{"compound": "YbAuIn2", "space_group": "Cmcm", "method": "r2SCAN meta-GGA", "unscreened plasma energy of free electrons [eV]": 3.54, "least unscreened plasma energy over polarisations [eV]": 3.06, "lowest plasmon [eV]": 12.16, "plasmonic quality −ε1/ε2 at 633 nm": 0.11, "sunlight absorbed by an opaque piece [%]": 38, "daylight through a 10 nm film [%]": 18}
{"compound": "Zr3Pd4P3", "space_group": "Pnma", "method": "r2SCAN meta-GGA", "unscreened plasma energy of free electrons [eV]": 1.74, "least unscreened plasma energy over polarisations [eV]": 1.54, "lowest plasmon [eV]": 18.99, "sunlight absorbed by an opaque piece [%]": 48, "daylight through a 10 nm film [%]": 20, "width of hyperbolic range [eV]": 0.00}
{"compound": "VFeIr2", "space_group": "P4/mmm", "method": "r2SCAN meta-GGA", "unscreened plasma energy of free electrons [eV]": 5.40, "least unscreened plasma energy over polarisations [eV]": 4.84, "sunlight absorbed by an opaque piece [%]": 35, "daylight through a 10 nm film [%]": 9, "width of hyperbolic range [eV]": 0.00, "mean interband ε2 from 800 to 2500 nm": 39}
{"compound": "BaPdAl4", "space_group": "Cmcm", "method": "r2SCAN meta-GGA", "unscreened plasma energy of free electrons [eV]": 4.39, "least unscreened plasma energy over polarisations [eV]": 3.04, "lowest plasmon [eV]": 12.35, "plasmonic quality −ε1/ε2 at 633 nm": 0.35, "sunlight absorbed by an opaque piece [%]": 33, "daylight through a 10 nm film [%]": 21}
{"compound": "Y4NiAl12", "space_group": "Im-3m", "method": "r2SCAN meta-GGA", "unscreened plasma energy of free electrons [eV]": 3.25, "lowest plasmon [eV]": 15.03, "plasmonic quality −ε1/ε2 at 633 nm": 0.00, "sunlight absorbed by an opaque piece [%]": 39, "daylight through a 10 nm film [%]": 17, "mean interband ε2 from 800 to 2500 nm": 44}
{"compound": "Zr6NbBi2", "space_group": "P-62m", "method": "r2SCAN meta-GGA", "unscreened plasma energy of free electrons [eV]": 2.12, "least unscreened plasma energy over polarisations [eV]": 2.06, "lowest plasmon [eV]": 16.74, "plasmonic quality −ε1/ε2 at 633 nm": 0.06, "sunlight absorbed by an opaque piece [%]": 42, "daylight through a 10 nm film [%]": 22}
{"compound": "Ba2Mg4Sn3Bi", "space_group": "P-4m2", "method": "r2SCAN meta-GGA", "unscreened plasma energy of free electrons [eV]": 4.07, "least unscreened plasma energy over polarisations [eV]": 0.36, "lowest plasmon [eV]": 10.97, "sunlight absorbed by an opaque piece [%]": 49, "daylight through a 10 nm film [%]": 21, "width of hyperbolic range [eV]": 0.81}
{"compound": "Y4SiSbSe2", "space_group": "P2/m", "method": "r2SCAN+rVV10", "unscreened plasma energy of free electrons [eV]": 3.70, "least unscreened plasma energy over polarisations [eV]": 3.61, "lowest plasmon [eV]": 0.96, "width of clear window above plasmon [eV]": 0.00, "sunlight absorbed by an opaque piece [%]": 62, "daylight through a 10 nm film [%]": 43}
{"compound": "Y2Sc2Si2O", "space_group": "I4/mmm", "method": "r2SCAN meta-GGA", "unscreened plasma energy of free electrons [eV]": 2.51, "least unscreened plasma energy over polarisations [eV]": 2.25, "lowest plasmon [eV]": 14.74, "sunlight absorbed by an opaque piece [%]": 55, "daylight through a 10 nm film [%]": 28, "width of hyperbolic range [eV]": 0.00}
{"compound": "Ag3Al4", "space_group": "R-3m", "method": "r2SCAN meta-GGA", "unscreened plasma energy of free electrons [eV]": 7.24, "least unscreened plasma energy over polarisations [eV]": 5.85, "lowest plasmon [eV]": 11.44, "plasmonic quality −ε1/ε2 at 633 nm": 0.94, "sunlight absorbed by an opaque piece [%]": 20, "daylight through a 10 nm film [%]": 13}
{"compound": "LaTh3Bi4", "space_group": "Cmmm", "method": "r2SCAN+rVV10", "unscreened plasma energy of free electrons [eV]": 3.98, "lowest plasmon [eV]": 1.13, "width of clear window above plasmon [eV]": 0.00, "sunlight absorbed by an opaque piece [%]": 59, "daylight through a 10 nm film [%]": 42, "width of hyperbolic range [eV]": 0.00}
{"compound": "YCu4ZnGa2", "space_group": "R-3m", "method": "r2SCAN meta-GGA", "unscreened plasma energy of free electrons [eV]": 6.06, "least unscreened plasma energy over polarisations [eV]": 4.91, "lowest plasmon [eV]": 13.79, "plasmonic quality −ε1/ε2 at 633 nm": 1.4, "sunlight absorbed by an opaque piece [%]": 29, "daylight through a 10 nm film [%]": 41}
{"compound": "MnAuAl", "space_group": "P4/mmm", "method": "r2SCAN meta-GGA", "unscreened plasma energy of free electrons [eV]": 5.96, "least unscreened plasma energy over polarisations [eV]": 5.55, "lowest plasmon [eV]": 15.49, "plasmonic quality −ε1/ε2 at 633 nm": 0.29, "sunlight absorbed by an opaque piece [%]": 35, "daylight through a 10 nm film [%]": 26}
{"compound": "FePd3", "space_group": "R-3m", "method": "r2SCAN meta-GGA", "unscreened plasma energy of free electrons [eV]": 6.20, "least unscreened plasma energy over polarisations [eV]": 5.07, "lowest plasmon [eV]": 7.97, "plasmonic quality −ε1/ε2 at 633 nm": 0.43, "sunlight absorbed by an opaque piece [%]": 31, "daylight through a 10 nm film [%]": 20}
{"compound": "PdPt3Si4", "space_group": "Pm", "method": "r2SCAN meta-GGA", "unscreened plasma energy of free electrons [eV]": 4.81, "least unscreened plasma energy over polarisations [eV]": 4.26, "lowest plasmon [eV]": 20.23, "sunlight absorbed by an opaque piece [%]": 50, "daylight through a 10 nm film [%]": 30, "width of hyperbolic range [eV]": 0.00}
{"compound": "ZrZnAl4", "space_group": "Cmmm", "method": "r2SCAN meta-GGA", "unscreened plasma energy of free electrons [eV]": 4.38, "least unscreened plasma energy over polarisations [eV]": 3.55, "lowest plasmon [eV]": 15.94, "plasmonic quality −ε1/ε2 at 633 nm": 0.02, "sunlight absorbed by an opaque piece [%]": 35, "daylight through a 10 nm film [%]": 10}